Simulation summary

compound & space group & system & method & remark & result \\
\hline
Hf(HPO4)(OH)4(H2O)²⁻ (aq) & - & octahedral, singlet, ligand bound by 1 phosphoryl O, protonated at phosphoryl O; ligand, in any protonation state: phosphate & B3LYP-D4/C-PCM with no outer waters & - & highest harmonic wavenumber 3845 cm-1 \\
ligand dissociation step Ir(hfac)(CO)(a) → Ir(CO)(a) + hfac(a) at the (211) face of Ir & - & hfac: hexafluoroacetylacetonate & harmonic transition-state theory on rev-vdW-DF2 & this method missed its lab check on barriers; no saddle was found on the path & log10 of the forward rate constant in s⁻¹ (200 °C) 11.0; log10 of the forward rate constant in s⁻¹ (300 °C) 11.6; log10 of the forward rate constant in s⁻¹ (400 °C) 12.0; log10 of the backward rate constant in s⁻¹ (300 °C, per site at unit coverages) 8.1 \\
wurtzite GaN & P63mc & Na on Ga's site, charge +1, spin 3/2, about C3v symmetry, nucleus: Ga with 4 N at 1.93 to 1.94 Å, 1.94 Å from the atom with the most spin, mean of 6 alike & HSE06 & the isotropic part lacks core polarization & isotropic ⁶⁹Ga hyperfine coupling a -33.5 MHz; axial ⁶⁹Ga hyperfine coupling b (A∥ = a + 2b) 0.40 MHz \\
SiO2 (amorphous, 4.1 surface OH per nm²) & - & N atom (in a molecule with no bond to the surface; bonded to 2 C and Si) of intact adsorbed SiH(NMe2)3, adsorbed at an areal density of 0.69/nm² & HSE06 ΔSCF on r2SCAN+rVV10 geometries & its lab check passed, but had no case like this; one small patch, and a learned potential made the glass; the surface is metastable, as it has a lower form & core-level N 1s binding energy (from the vacuum level of the adsorbate-free surface, calibrated to one measured line) 404.02 eV \\
bare TiN(100) & - & C atom (bonded to 2 H, O and C) of intact adsorbed BuOH, coverage 0.86 per nm² & PBEsol ΔSCF on r2SCAN+rVV10 geometries & its lab check passed, but had no case like this; the hole is probably overscreened in this small cell & core-level C 1s binding energy (from the Fermi level, calibrated to one measured line) 287.76 eV \\
gas-phase ligand-exchange reaction TiCl4 + SiH(CH3)3 → TiHCl3 + SiCl(CH3)3 & - & - & transition-state theory with Eckart tunneling on ωB97M-V//ωB97X-D3(BJ) & not checked against measurements & log10 of the rate constant in cm³ molecule⁻¹ s⁻¹ (100 °C, high-pressure limit) -28.1; log10 of the rate constant in cm³ molecule⁻¹ s⁻¹ (200 °C, high-pressure limit) -25.1; log10 of the rate constant in cm³ molecule⁻¹ s⁻¹ (300 °C, high-pressure limit) -23.2; log10 of the rate constant in cm³ molecule⁻¹ s⁻¹ (400 °C, high-pressure limit) -21.8 \\
the second intermediate in the aqueous cleavage of the Si-O bond of Si(OH)3-OTi(OH)3 (a cluster model of a silicate of Ti) by HF & - & 3 further explicit waters, etchant at 1 mol/L, associative path; at this point: adduct & ωB97M-V/SMD//B3LYP-D4 & - & Si-O Wiberg bond order (bond to the leaving group) 0.41; intrinsic atomic orbital charge on the central Si 1.92 e; intrinsic atomic orbital charge on the leaving O -0.80 e; Si-F Wiberg bond order (new bond) 0.50 \\
layered hexagonal phase of Al0.67Sc0.33N containing calcium at 4.17% and silicon at 4.17% of the cation sites, constrained to stay flat & - & zero stress, one Al28Sc16Si2Ca2N48 special quasirandom structure (SQS) & r2SCAN+rVV10 & - & effective coordination number of Ca 4.9; mean bond length of Ca 2.257 Å; effective coordination number of N 4.4; mean bond length of N 2.015 Å \\
W (110), bare & - & reaction [C6H13S]* + HfCl4 → Cl* + [C6H13S]HfCl3 at a full inhibitor layer of hexanethiol (bound by HexSH → C6H13S* + ½ H2; 6.1 per nm²), 1.48 nm² slab cell, gas phase at 10 Pa & transition-state theory on rev-vdW-DF2//r2SCAN+rVV10 & not checked against measurements; a higher saddle may lie on the way; an unconfirmed saddle; with estimated vibrations & Arrhenius activation energy of the reaction from the adsorbed state (250 °C) 2.49 eV; log10 of the rate constant of the reaction from the adsorbed state in s⁻¹ (250 °C) -12.2; log10 of the reaction probability per collision (250 °C) -27.9 \\
O2 as a molecular interstitial in an amorphous oxide with cation composition In:Zn = 5:1 & - & at a site beside a void where it rests at charge 0 as a triplet O2 molecule, with O bonded to In at 2.37 Å, In at 2.44 Å, and O bonded to no metal, Fermi level at the conduction band minimum, against O2 gas & DD-PBE0 & a learned potential made the glass; not checked against measurements, and a related check on crystals missed; without dispersion; one site in one model; includes a lasting rearrangement of the glass & formation energy (charge -1) 0.55 eV \\
[RuF(H2O)5]+ in water & - & singlet with an octahedral ligand arrangement & ωB97M-V/SMD//B3LYP-D4 with no outer waters & - & intrinsic atomic orbital charge on Ru 0.96 e; intrinsic atomic orbital charge on the F ligand -0.76 e; mean intrinsic atomic orbital charge per water ligand 0.16 e; intrinsic atomic orbital charge on the most positive H 0.434 e \\
amorphous In-Ga oxide (In:Ga = 3:1) & - & O atom (bonded to 2 In and 1 Ga at 1.81 to 2.13 Å), defect-free, quenched sample 1 & r2SCAN & such values missed their lab check; a learned potential made the glass & quadrupole coupling C_Q of ¹⁷O 5.08 MHz; field-gradient asymmetry η 0.76 \\
intermediate in the aqueous oxidation of the Si-C bond of Si(OSiH3)3-CH3 (a cluster model of a low-k organosilicate) by H2SO5 & - & 3 further explicit waters, etchant at 1 mol/L, its parts already together, multistep oxidation; at this point: adduct & B3LYP-D4/C-PCM & - & Si-C distance (bond to the leaving group) 1.862 Å \\
sinoite (Si2ON2) & - & tungsten on the silicon site (W_Si) & HSE06 & - & emission width at 300 K (electron capture at charge +1) 0.78 eV \\
gas-phase reaction Co(EtCp)2 → Co(cyclo[C(CH2)CHCHCHCH])(EtCp) + CH3 & - & - & a collision-limit estimate on ωB97M(2)//PBE0-D3(BJ) with Lindemann falloff & not checked against measurements; far from the other functionals; a ground state's spin is unsure & log10 of an upper bound on the rate constant in s⁻¹ (300 °C, in 100 Pa of N2) 1.6 \\
Li and Si co-doped wurtzite AlN (12.5% and 25% of cation sites, respectively) & - & zero stress, one Al30Si12Li6N48 special quasirandom structure (SQS) & r2SCAN+rVV10 & - & mean Bader charge of Al 2.50 e; mean Bader charge of Li 0.87 e; mean Bader charge of Si 3.14 e; mean Bader charge of N -2.46 e \\
CaPtGa & Pnma, orthorhombic & crystal structure from r2SCAN, cell edges b, a, c in order of increasing length & HSE06 + Boltzmann transport with a constant mean free path & the same calculation in r2SCAN missed its lab check; the mean Hall coefficient's sign depends on the scattering that is assumed; so anisotropic that a polycrystal's value can lie far from the mean & ordinary weak-field Hall coefficient at 295 K (negative if electron-like) (field along a) 0.549 ×10⁻¹⁰ m³/C; ordinary weak-field Hall coefficient at 295 K (negative if electron-like) (field along b) -1.88 ×10⁻¹⁰ m³/C; ordinary weak-field Hall coefficient at 295 K (negative if electron-like) (field along c) 1.01 ×10⁻¹⁰ m³/C; ordinary weak-field Hall coefficient at 295 K (negative if electron-like) (averaged over directions) -0.109 ×10⁻¹⁰ m³/C \\
SiC & P6_3mc, hexagonal & N substituting for C at the (0001) single Shockley-type stacking fault, (4,2) in Zhdanov notation,, 6H stacking, Zhdanov indices ordered towards the Si face, total charge +1 e & r2SCAN & not checked against measurements & segregation energy (on the site nearest the fault plane, negative if bound, from the side of the polar fault on which the guest's energy is lower) 0.113 eV; segregation energy (on the lowest site near the fault, negative if bound, from the side of the polar fault on which the guest's energy is lower) 0.017 eV \\
neutral C atom interacting with a neutral Ru atom in vacuum & - & lowest state found, impact parameter b = 0, vs. Ecm & scalar-relativistic Hartree-Fock & not checked against measurements & distance of closest approach (at 1000 eV) 0.4036 Å; distance of closest approach (at 3000 eV) 0.2602 Å \\
amorphous InGaZnO4 (cooled at 270 K/ps) & - & Zn atom (bonded to 4 O; 3.90 Å from the defect) at an O vacancy (charge 0; the missing O was bonded to 1 In, 1 Ga and 2 Zn; nearest metals Ga at 1.5 Å, In at 1.9 Å, Zn at 2.2 Å, Zn at 2.5 Å and In at 3.5 Å) & r2SCAN & such values missed their lab check; a learned potential made the glass & quadrupole coupling C_Q of ⁶⁷Zn 22.4 MHz; field-gradient asymmetry η 0.45 \\
tetragonal (P4mm) BaTiO3(001) sandwiched between short-circuited Pt(001) electrodes & - & ferroelectric thickness 17 cation layers, TiO2 terminal planes, -3% strain along both in-plane axes, fcc platinum contacts strained to match the film, ideally abrupt interfaces, one domain & r2SCAN+rVV10 & this method missed its lab check; a band edge is near the Fermi level in r2SCAN+rVV10, so carriers may spill into the film; includes any change in the interface's bonding & change in the electron barrier on polarization switching (pointing away from the electrode minus toward it) 0.62 eV; change in the electron barrier on polarization switching (pointing away from the electrode minus toward it, scaled to a thick film) 0.68 eV; effective screening length 0.058 Å \\
elementary step CCHCH2O* + O* → CCHCHO* + OH* on Co(0001) & - & - & harmonic transition-state theory on rev-vdW-DF2 & this method missed its lab check on barriers & log10 of the forward rate constant in s⁻¹ (200 °C, per site at unit coverages) 2.8; log10 of the forward rate constant in s⁻¹ (300 °C, per site at unit coverages) 4.6; log10 of the forward rate constant in s⁻¹ (400 °C, per site at unit coverages) 5.9; log10 of the backward rate constant in s⁻¹ (300 °C, per site at unit coverages) 4.2 \\
TiC & Fm-3m, cubic & Ti lattice sites left vacant at random, 12.0 defects per 100 lattice sites, i.e. 24% of the Ti sublattice & PBEsol & many defects may have changed form on relaxing; some light atoms bonded to each other; not fully relaxed & root-mean-square displacement of the atoms from their lattice sites 0.65 Å; largest principal strain against the perfect crystal at equal volume (in any cell, uncertain by up to 2 points) 1.7 % \\
orthorhombic GeSe & - & nickel on the germanium site (Ni_Ge), Δμi = 0 for all elements, relative to the elemental phases & HSE06 & a hybrid suits this metal reservoir poorly; not checked against measurements & formation energy with Fermi level in mid gap -0.13 eV; most stable charge with Fermi level in mid gap -1 e; formation energy with Fermi level at valence band top (charge 0) -0.06 eV; formation energy with Fermi level at valence band top (charge -1) 0.55 eV \\
the reaction CH3CO* + O* → CH2CO* + OH* on Ru(10-15) & - & - & harmonic transition-state theory on rev-vdW-DF2 & this method missed its lab check on barriers & log10 of the forward rate constant in s⁻¹ (200 °C, per site at unit coverages) 2.0; log10 of the forward rate constant in s⁻¹ (300 °C, per site at unit coverages) 3.7; log10 of the forward rate constant in s⁻¹ (400 °C, per site at unit coverages) 5.0; log10 of the backward rate constant in s⁻¹ (300 °C, per site at unit coverages) 5.0 \\
1T-HfS2 & - & nitrogen on the sulfur site (N_S) & DD-RSH-CAM & - & distance from the N atom to its nearest neighbour, S (charge +1) 1.85 Å; displacement of the N atom from the lattice site (charge +1) 1.39 Å \\
lone hafnium atom on a free-standing one-layer 1H-WS2 membrane with a top-side S vacancy dimer & - & landing site for approach from below & r2SCAN+rVV10 & this method missed its lab check & height above the sheet's mid-plane -2.92 Å \\
gas-phase reaction Y(dmp)3 → Y(dmp)2 + dmp & - & dmp: 3-dimethylaminopropyl & ωB97M-V//PBE0-D3(BJ) & not checked against measurements; the functionals disagree widely & bond dissociation enthalpy at 298 K 360.7 kJ/mol; Gibbs energy of reaction at 298 K and 1 bar 291 kJ/mol; Gibbs energy of reaction at 500 K and 1 bar 243 kJ/mol; Gibbs energy of reaction at 700 K and 1 bar 196 kJ/mol \\
amorphous phase of In-Ga-Zn-O with 3:1:1 cation stoichiometry & - & O atom (bonded to 3 In; to 3 In and 1 Zn without the defect; 1.83 Å from the defect) at an O vacancy (charge +2; the missing O was bonded to 3 In; nearest metals In at 2.1 Å, In at 2.2 Å, In at 2.3 Å, In at 3.2 Å and In at 3.3 Å) & HSE06 on r2SCAN geometries & such values missed their lab check; a learned potential made the glass; the sign means little, as η is near 1 & quadrupole coupling C_Q of ¹⁷O 4.40 MHz \\
gallium zinc oxide (amorphous, 1 Ga per 5 Zn) & - & Zn atom (bonded to 4 O; 2.75 Å from the defect) at interstitial H (charge -1; as H on metal; nearest metals Zn at 1.6 Å, Zn at 2.7 Å, Zn at 2.8 Å, Zn at 3.0 Å and Zn at 3.2 Å) & r2SCAN & not checked against measurements; a learned potential made the glass; usually not the lowest form at this charge; includes a lasting rearrangement of the glass; without the cell's charged background, about 0.2 eV higher per unit of positive charge; with the core hole its sign may differ & initial-state Zn 1s binding-energy shift (relative to its element's mean in the defect-free film) 0.24 eV; initial-state Zn 1s binding-energy shift (relative to the same atom without the defect) -0.03 eV \\
reaction in water in which HO2⁻ retains its O–O bond while cleaving the Hf–O bond of a Hf(OH)3-OHf(OH)3 cluster used to model HfO2 & - & pathway with the entering group first bound to the metal, at 1 M etchant with 3 more explicit waters & ωB97M-V/C-PCM//B3LYP-D4 & this method missed its lab check; the metal has fewer neighbors than in many solids, so may react far more easily than its film; the metal may hold too few waters; ωB97M-V's barriers on metals are below measured ones; forms with a further bridge, which can be much lower, were left out & Gibbs energy barrier at 25 °C (largest rise from the reactants or any minimum reached first) 67.1 kJ/mol; log10 of the Eyring rate per bond in s⁻¹ (25 °C, 1 mol/L of etchant) 1.0 \\
bond-breaking step that turns adsorbed CH3N(CH2)CH3 into adsorbed CH3N(CH2)CH2 plus hydrogen adatom on Al/Sc-terminated Al3Sc(111) & - & - & harmonic transition-state theory on rev-vdW-DF2 & this method missed its lab check on barriers & log10 of the forward rate constant in s⁻¹ (200 °C) 1.5; log10 of the forward rate constant in s⁻¹ (300 °C) 3.5; log10 of the forward rate constant in s⁻¹ (400 °C) 4.9; log10 of the backward rate constant in s⁻¹ (300 °C, per site at unit coverages) 1.7 \\